PET-OMat-S+D3(BJ) (machine-learned potential) gives ZnAl2Se4 (I-42m) a ΔE (vs. P-42m phase) of -1.16 meV per atom.